Simulation summary

| compound | symmetry | method | remark | top zone-centre optical mode [cm⁻¹] |
|---|---|---|---|---|
| H8Zn3P2O12 | P21/c | CHGNet 0.3.0 (machine-learned potential) | without LO-TO splitting | 3252 |